Pm-3m Ti3AlN(111) on P-3m1 HfSe2(0001) / r²SCAN+rVV10 with HSE06 band edges (remark: this method failed a lab check: a barrier's change between two metals on one substrate) / Schottky barrier height for electrons: 0.17 eV / Schottky barrier height for holes: 0.83 eV
NiAl on CdSe(0001) / r²SCAN with HSE06 band edges (remark: this method failed a lab check: a barrier's change between two contacts on one III–V crystal; this method failed a lab check: a barrier's change between two nitrides or other such compounds on Si or Ge) / Schottky barrier height for electrons: -0.19 eV / Schottky barrier height for holes: 1.60 eV
film of silver(001) on rock salt-structured potassium bromide (001) / r²SCAN+rVV10 with HSE06 band edges / Schottky barrier height for electrons: 2.12 eV; vs experiment: Ag on KBr: Schottky barrier for electrons 4.3 eV (single crystal, evaporated Ag contact, photoelectric threshold and Fowler analysis, internal photoemission)
orthorhombic titanium monosilicide (001)/tetragonal cadmium germanium arsenide (110) Schottky contact / r²SCAN+rVV10 with HSE06 band edges (remark: this method failed a lab check: a barrier's change between two metals on one substrate) / Schottky barrier height for electrons: -0.11 eV / Schottky barrier height for holes: 0.56 eV